Calculations on SbAsO$_{5}$ in C2/c with DFT-PBE yield a mean distance from As to its 4 nearest neighbours of 1.725 Å.
Calculations on In2GaAlAs4 in Cm with DFT-PBEsol yield a mean distance from As to its 4 nearest neighbours of 2.545 Å.
With DFT-PBEsol, we obtain for Ga$_{3}$Al$_{3}$AsP$_{5}$ in Cm a mean distance from As to its 4 nearest neighbours of 2.429 Å and a mean distance from P to its 4 nearest neighbours of 2.367 Å.
Calculations on In$_{5}$GaAsN$_{5}$ in Cm with DFT-PBE yield a mean distance from As to its 4 nearest neighbours of 2.502 Å and a mean distance from N to its 4 nearest neighbours of 2.190 Å.
Calculations on H$_{2}$Zn$_{4}$AsPO$_{10}$ in P1 with DFT (r2SCAN) yield a mean distance from As to its 4 nearest neighbours of 1.698 Å.
With DFT-PBE, we obtain for ordered In$_{0.2}$Ga$_{0.4}$Al$_{0.4}$As in Cm a mean distance from As to its 4 nearest neighbours of 2.527 Å.